## AlNbAs2Cl2 (P2/m)
r2SCAN+D3(BJ) results
shortest distance from Al to its first shell of neighbours: 2.543 Å
longest distance from Al to its first shell of neighbours: 2.625 Å

## Cd3H4O5 (P-3m1, no. 164)
rev-vdW-DF2 results
remark: doubtful
hole mass (harmonic mean over directions): 0.975 m_e

## antifluorite K2S
DFT-LDA results
bulk modulus: 26 GPa

## fluorite-type In2Pt, at 4 GPa
DFT-LDA results
density of states within about 0.2 eV of the Fermi level: 0.357 states/eV per atom
mean Fermi velocity: 11.91 10⁵ m/s